Within DFT (r2SCAN), neutral Cu(S) in CuKS (P63/mmc) (24-atom cell, from the pure elements) is found to have a formation energy of 4.70 eV.
Within r²SCAN+rVV10, a neutral In vacancy (site 3 of 3) in In3Ga4AsSb6 (P1) (28-atom cell, from the pure elements) (remark: doubtful: it includes the strain energy of another functional's geometry) is found to have a formation energy of 2.49 eV.
V4CuAgGa2 (Pm) was studied in vdW-DF2, where its calculated band gap equals 0.00 eV.
SnMg4Te4Se (Cm) was studied in hybrid DFT (HSE06), where its density equals 3.941 g/cm³, its mean distance to the nearest neighbour equals 2.729 Å, its lattice constant a equals 23.49 Å, its lattice constant b equals 4.471 Å, its lattice constant c equals 6.575 Å and its β of the conventional cell equals 100.7 °.
Within hybrid DFT (HSE06), Rh2SrO6 (P-31m) is found to have a density of states within about 0.4 eV of the Fermi level of 0.262 states/eV per atom, a spin polarisation near the Fermi level of -99.99 % and a largest spin moment on one atom of 0.886 μB.
Within SevenNet-0 (machine-learned potential), CuYBC(1 0 0) (P4/nmm) (3.5 Å film) is found to have a surface energy of 1.50 J/m².
Within hybrid DFT (HSE06), FeZr3(1 1 0) (P4/mmm) (9.0 Å film) is found to have a calculated band gap of 0.00 eV.
Cl(S) (site 3 of 5) in Sn3Zr2S5Se5 (P3m1) (1 in 15) was studied in PBE0-1/3, where its calculated gap between filled and empty levels equals 0.000 eV.
Within DFT (r2SCAN), SnAuCu(1 1 0) (F-43m) (4.3 Å film) is found to have a mean distance to the nearest neighbour of 2.603 Å, a distance between the film's outermost nuclei of 2.335 Å and a shortest distance between two atoms of 2.581 Å.
Within HSE12, the (100) surface of Al6AsSb5 (C2) (6.4 Å film) is found to have a calculated smallest direct gap of 0.875 eV.
S(Se) in a sheet of BiSeBr (1 in 12) was studied in vdW-DF3-opt1, where its calculated widest gap near the Fermi level equals 1.548 eV and its calculated gap between filled and empty levels equals 1.548 eV.
Within r²SCAN50, Cu(Zr) (4-fold site) in Zr3GeO8 (I-42m) (1 in 12) (remark: doubtful) is found to have a calculated widest gap near the Fermi level of 5.598 eV.
A (10-10)-cut slab of Zn3PtY3Si2 (about 12 Å thick (on the ordered crystal's own axes), with La for the outermost Y) was studied in AM05, where its work function equals 2.09 eV.
Within HSEsol, Ga5PtRh4(1 0 1) (P4/mmm) (8.6 Å film) is found to have a calculated band gap of 0.00 eV.
The (110) surface of LaPt3Al2 (Cmcm) (6.3 Å film) was studied in hybrid DFT (HSE06), where its calculated band gap equals 0.00 eV.
SnBeLi2 (F-43m) was studied in DFT-PBEsol, where its volume equals 14.5 Å³ per atom.